AuBr, point defect I_Br in a sheet, 1 in every 18 substituted by DFT-LDA (remark: doubtful) -> ionization energy 5.20 eV
MoSe2, nanosheet by HSE -> ionization energy 5.75 eV